Simulation summary

1. InGaZnO4 with an amorphous structure, Ga atom (bonded to 4 O; 3.80 Å from the defect) at interstitial H (charge +1; as a hydroxyl; nearest metals Zn at 2.3 Å, Zn at 2.4 Å, Zn at 2.5 Å, In at 2.5 Å and In at 2.7 Å): r2SCAN (remark: not checked against measurements; a learned potential made the glass; without the cell's charged background, about 0.2 eV higher per unit of positive charge; with the core hole its sign may differ) initial-state Ga 1s binding-energy shift (relative to its element's mean in the defect-free film) 0.14 eV, initial-state Ga 1s binding-energy shift (relative to the same atom without the defect) 0.20 eV
2. Mo(110) slab with a p(2×1) array of O adatoms in threefold-coordinated hollows (½ monolayer), Ta atom (in C8H24N4Ta; bonded to 4 N, and to 2 O of the surface) of reacted Ta(NMe2)5 (split into C8H24N4Ta (on Mo and O) and C2H6N (on Mo)), adsorbed at a surface density of 0.89 × 10¹⁴ per cm²: r²SCAN on r²SCAN+rVV10 geometries (remark: other products may be lower) Bader charge of Ta (ground state) 2.60 e, Bader charge of Ta (with the core hole, counting its charge) 2.21 e, adsorbate's gain of Bader electrons with the core hole (which overstates the charge transfer) 0.98
3. monoclinic ZrO2, C_{i} defect, most stable geometry for each charge state: r2SCAN (remark: not checked against measurements) relaxation volume (charge +2, Fermi level at the valence band top) 4.7 Å³, relaxation volume (charge +2, Fermi level at the conduction band bottom) 5.0 Å³, slope of the formation energy with tensile biaxial strain in the (001) plane (charge +2, Fermi level at the valence band top) -108 meV/%, slope of the formation energy with tensile strain under uniaxial stress along [100] (charge +2, Fermi level at the valence band top) 11 meV/%
4. gaseous In(NH2)3⁻, doublet, anion of: triamidoindium: ωB97X-D3(BJ) zero-point energy 1.984 eV
5. halite-type Al0.67Sc0.33N with yttrium replacing 2.08% of the host cations, fully relaxed Al31Sc16YN48 supercell, one special quasi-random structure: r²SCAN+rVV10 (remark: the same calculation in HSE06 missed its lab check) calculated band gap (counting any defect levels) 1.5 eV
6. K–Ca pair (neutral atoms, isolated), lowest-lying state found, central collision (b = 0), energy in the centre-of-mass frame: scalar-relativistic PBE0 (remark: not checked against measurements) distance of closest approach (at 1000 eV) 0.4735 Å, distance of closest approach (at 3000 eV) 0.3079 Å
7. reaction TiI4* + H* → TiI3* + HI* on Al-terminated Al3Ti(110): RPBE//rev-vdW-DF2 (remark: probably too high; only an estimate, as no saddle converged) activation barrier from the separately adsorbed reactants 1.47 eV
8. gas-phase ligand-exchange intermediate (reactants BCl3 + BH3, products BHCl2 + BH2Cl), singlet, both breaking and forming bonds present: ωB97X-D3(BJ) entropy at 298 K and 1 bar relative to the separated reactants -140.9 J/(mol K), B-B distance (additional bond between the two reactants) 2.02 Å, B-B Mayer bond order (additional bond between the two reactants) 0.20, total Hirshfeld charge on the first reactant's atoms 0.03 e
9. the gas-phase reaction AlF3 + H2O → AlF2(OH) + HF: ωB97M(2)//PBE0-D3(BJ) (remark: not checked against measurements) reaction enthalpy at 298 K 38.1 kJ/mol
10. Ge(100)-(2×1) with the dangling bond of each dimer atom saturated by H, band of the antisymmetric C-H stretch of CH3 bonded to N (2 modes per cell) at the reacting site after the step Ge-H* + SiMe3(NMe2) → Ge-NMe2* + SiHMe3, slab model with a cell area of 1.3 nm²: r²SCAN+rVV10 (remark: the product may have lower forms) mean length of the stretching bonds 1.095 Å, Cartesian force constant between the bond's two atoms (along the bond) 29.1 eV/Å²
11. gas-phase dissociation TiCpH2⁺ (rearranged) → TiH2⁺ (rearranged) + Cp: ωB97M-V//ωB97X-D3(BJ) (remark: not checked against measurements; unsure, as CCSD(T) disagrees) dissociation energy at 0 K 4.58 eV
12. Si(OSiH3)3–OSiH3 + H3O⁺(aq) (Si–O acid hydrolysis, SiO2 cluster model), 3 additional explicit water molecules, 1 M etchant, associative mechanism: PBE0-D3(BJ)/SMD//B3LYP-D4 (remark: this method missed its lab check; the vibrations don't confirm a saddle; probably too high, as the hydronium must stay beside the bond) Gibbs energy of the first transition state relative to the separated reactants (Si-O forms, 25 °C) 100.8 kJ/mol
13. monoclinic HfO2 (P21/c), Os_{Hf} defect, most stable geometry for each charge state: DD-r²SCAN (remark: not checked against measurements) relaxation volume (charge -1, Fermi level at the valence band top) 2.1 Å³, relaxation volume (charge -1, Fermi level at the conduction band bottom) 0.9 Å³
14. elementary step CH3CH2CH2CH3* + * → CH3CH2CH2CH2* + H* on tetragonal WSi2(112) with Si termination: harmonic transition-state theory on RPBE//rev-vdW-DF2 (remark: the reactant is unbound in this method, so this means little) log10 of the forward rate constant in s⁻¹ (200 °C) -3.6, log10 of the forward rate constant in s⁻¹ (300 °C) -1.0, log10 of the forward rate constant in s⁻¹ (400 °C) 0.9
15. WC (P-6m2), freestanding [0001]-oriented nanowire, 0.61 nm in diameter,, 8 atoms/cell, cell formula W4C4: PBEsol on rescaled r²SCAN geometries (remark: partly reconstructed from the ideal cut; functionals differ widely on its moments) largest atomic magnetic moment 0.09 μB, lowest atomic magnetic moment (negative if opposed to the largest) -0.07 μB, net sum of the atomic magnetic moments (per 8-atom cell) 0.16 μB
16. substitutional C_O in the a-Al2O3-based stack between TiN(001) electrodes, O excess 5.2 nm⁻², 2.0 Å from the terminating plane of the electrode at interface 1, local bonding 2 Al + 1 Ti, density per area 8.6×10¹³ cm⁻²: PBEsol (remark: one site in one model; another form of the defect shifts it differently; only its sign was checked against measurements) shift of the electron barrier (positive if the effective work function rises) 0.04 eV
17. V on Fe(110) in pseudomorphic registry: RPBE (remark: the same calculation in r2SCAN+rVV10 missed its lab check on wetting) energy per atom to add monolayer 1 from the unstrained bulk metal (negative if it wets) 0.08 eV, energy per atom to add monolayer 2 from the unstrained bulk metal -0.09 eV, energy per atom to add monolayer 3 from the unstrained bulk metal 0.05 eV, change in surface energy from the first monolayer, against the bulk metal 0.21 J/m², binding energy per atom of the first monolayer against free atoms (positive if bound) 4.76 eV, energy per atom to bury the first monolayer under the substrate's top layer -0.25 eV
18. Cu2O(100) with 5.6 bridging OH per nm² (a model of copper's native oxide), reaction O-H* + Mo(NMe2)4 → O-Mo(NMe2)3* + HNMe2 (Mo(NMe2)4 = tetrakis(dimethylamido)molybdenum), 1.43 nm² cell, gas at 10 Pa: transition-state theory on r²SCAN+rVV10 (remark: this method missed its lab check on sticking probabilities) log10 of the net rate per site in s⁻¹, ignoring competing reactions (150 °C) 4.1, log10 of the net rate per site in s⁻¹, ignoring competing reactions (250 °C) 3.4, log10 of the net rate per site in s⁻¹, ignoring competing reactions (350 °C) 2.4, log10 of the net rate per site in s⁻¹, ignoring competing reactions (450 °C) 1.6
19. amorphous indium-gallium oxide (2:1 In:Ga), In atom (neighbours O at 2.09, 2.10, 2.10, 2.18 and 2.24 Å; nearest metal Ga at 3.06 Å; 2.33 Å from the defect) at an O vacancy (charge +1; the missing O was bonded to 3 In; nearest metals In at 1.9 Å, In at 2.1 Å, In at 2.3 Å, In at 3.4 Å and In at 3.4 Å): HSE06 on r²SCAN geometries (remark: a learned potential made the glass; this form is never the stable one in HSE06) net s spin on the atom (in its PAW sphere) 0.003 electrons, net p spin on the atom (in its PAW sphere) 0.000 electrons, net d spin on the atom (in its PAW sphere) 0.001 electrons
20. hydroxylated low-quartz SiO2(0001) with 9.7 geminal Si-OH per nm², etch step (*O)SiF3 + H2O(g) → *OH + SiF3(OH)(g) (H2O breaking the last Si-O back bond; once the site has reacted with 1 HF), in-plane supercell area: 1.44 nm2: ωB97M-V//r²SCAN+rVV10 with a CCSD(T) cluster correction (remark: r2SCAN+rVV10 missed its lab check on barriers) activation barrier (from the adsorbed state) 1.34 eV, transition-state energy (relative to the separated reactants) 1.07 eV, reverse barrier (from the adsorbed products) 1.39 eV, overall barrier (largest rise from any state to a later one, desorption included) 1.34 eV
21. Ge-Si bond oxidation by H2O2 + F⁻ (aqueous, SiGe cluster model GeH2(SiH3)-SiH3), 3 more explicit waters, c(etchant) = 1 mol/L, etchant preassembled, oxidation in multiple steps: ωB97M-V/SMD//B3LYP-D4 (remark: this method missed its lab check; the change with temperature is unreliable; ωB97M-V's barriers for Ge and SiGe are far above those from measured etch rates) Gibbs energy barrier at 80 °C (largest rise from the reactants or any minimum reached first) 102.5 kJ/mol, log10 of the Eyring rate per bond in s⁻¹ (80 °C, 1 mol/L of preassociated etchant) -2.3
22. adsorbed CH2CCHCCH on the Si-terminated (011) facet of PtSi (axes chosen so that b < a < c): detailed balance with unit sticking on rev-vdW-DF2 (remark: this method missed its lab check on binding energies) log10 of the desorption rate constant in s⁻¹ (200 °C) -15.5, log10 of the desorption rate constant in s⁻¹ (300 °C) -9.6, log10 of the desorption rate constant in s⁻¹ (400 °C) -5.4
23. (301) twin boundary in NiSi of MnP structure type: RPBE (remark: not checked against measurements) work of separation 3.24 J/m²
24. amorphous In-Ga-Zn oxide (In:Ga:Zn = 3:2:1), O atom (bonded to 3 In and 1 Ga; 3.29 Å from the defect) at an O vacancy (charge 0; the missing O was bonded to 2 In and 1 Ga; nearest metals In at 1.8 Å, In at 2.3 Å, Ga at 2.6 Å, Ga at 3.0 Å and Ga at 3.3 Å): HSE06 on r²SCAN geometries (remark: such values missed their lab check; a learned potential made the glass; it may ionize in a larger cell) quadrupole coupling C_Q of ¹⁷O 2.06 MHz
25. Ru (P63/mmc), Al_Ru at a basal <a>-type edge dislocation, b = 1/3⟨11-20⟩, line direction ⟨1-100⟩, slip plane (0001), one defect per 9.3 Å of dislocation line: PBEsol (remark: the same calculation in r2SCAN missed its lab check in other metals) binding energy to the dislocation (positive if they attract) 1.07 eV
26. gas-phase conversion of ScBr3 to Sc(HCOO)Br2 via protonolysis by HCOOH with release of HBr: CCSD(T)//ωB97X-D3(BJ) (remark: the same calculation in ωB97M-V missed its lab check on transition metals' reaction enthalpies) reaction enthalpy at 298 K -63.6 kJ/mol
27. polar o-ZrO2 with 6.25% of the cations replaced by Lu and 1.56% of the O sites left vacant as compensation, σ = 0, Zr30Lu2O63 SQS (one configuration), monodomain, direction 1 = longest axis, direction 3 = +P defined from the fluorite structure: r2SCAN (remark: not checked against measurements) piezoelectric constant e33 -1.24 C/m², piezoelectric constant e31 -1.50 C/m², piezoelectric constant e32 -1.69 C/m², piezoelectric constant e15 -0.23 C/m², piezoelectric constant e24 0.71 C/m²
28. Sb–Os pair (neutral atoms, isolated), lowest potential curve found, separated-atom asymptote set to zero: scalar-relativistic Hartree-Fock (remark: not checked against measurements) interaction energy (0.4 Å apart) 8430.8 eV, interaction energy (0.45 Å apart) 5848.4 eV, interaction energy (0.5 Å apart) 4193.4 eV, interaction energy (0.6 Å apart) 2314.8 eV, interaction energy (0.7 Å apart) 1332.2 eV, interaction energy (0.8 Å apart) 788.9 eV
29. trigonal YOF, C_{F} defect: r2SCAN (remark: the spin is unsure) local moment on the C atom (charge +1, in its PAW sphere) 0.73 μB, local moment on the C atom (charge -1, in its PAW sphere) 0.78 μB, local moment on the C atom (charge -2, in its PAW sphere) 0.37 μB
30. dissociation of TiCl(OH)3⁺ into TiCl(OH)2⁺ and OH in the gas phase: ωB97M-V//ωB97X-D3(BJ) (remark: not checked against measurements) dissociation energy at 0 K 1.87 eV
31. dissociative electron attachment to gas-phase CoF2(NH2) yielding F⁻ and CoF(NH2): PBE0-D3(BJ)//ωB97X-D3(BJ) (remark: not checked against measurements) thermochemical threshold energy at 0 K 0.20 eV
32. B–Mn pair (neutral atoms, isolated), lowest-energy state found, μ > 0 for Mn(δ+) polarity: scalar-relativistic r²SCAN dipole moment (0.35 Å apart) 1.96 D, dipole moment (0.4 Å apart) 1.69 D, dipole moment (0.45 Å apart) 1.56 D, dipole moment (0.5 Å apart) 1.56 D, dipole moment (0.6 Å apart) -3.25 D, dipole moment (0.7 Å apart) -2.99 D